First-principles data

LAK on r²SCAN geometries gives an H atom (neighbours Ga at 1.57 Å (which has 4 O); nearest O at 2.70 and 2.79 Å) at an O vacancy holding one H (charge -1; as H on metal; the missing O was bonded to 2 Ga and 1 Zn; nearest metals Zn at 1.5 Å, Ga at 1.7 Å, Ga at 2.1 Å, In at 3.3 Å and In at 3.8 Å) in low-density amorphous InGaZnO4 (5.24 g/cm³) (remark: such values missed their lab check, which had only other elements; a learned potential made the glass; metals trap two of the electrons, and in HSE06 such forms are almost never as stable as charge +1) a quadrupole coupling C_Q of ²H of 0.073 MHz and a field-gradient asymmetry η of 0.06.